Calculated properties

When tetragonal NaAc(CN2)2 (#97) is calculated with r2SCAN meta-GGA, the field gradient Vzz (Na) is 0.73 ×10²¹ V/m², the field gradient's asymmetry (Na) is 0.00, the quadrupole coupling size (Na) is 1.85 MHz, the highest NQR line (Na) is 0.923 MHz, the field gradient Vzz (Ac) is 2.20 ×10²¹ V/m² and the field gradient's asymmetry (Ac) is 0.00.
We ran r2SCAN+rVV10 on triclinic C4H7NO6P2S2 (#2) and found that its bulk over shear modulus is 1.83, its longitudinal sound speed is 4.72 km/s, its transverse sound speed is 2.65 km/s, its mean sound speed is 2.95 km/s, its Debye temperature is 401 K and its minimum lattice thermal conductivity is 1.2 W/(m K).
We ran r2SCAN+rVV10 on triclinic C11H9Br3Cu2N2O2 (#2) and found that its net magnetic moment is 0.07 μB per atom.
We ran r2SCAN+rVV10 on orthorhombic ZrSnSe4 (#31) and found that its permittivity at 633 nm (ε1) is 7.2 and its permittivity at 633 nm (ε2) is 7.8.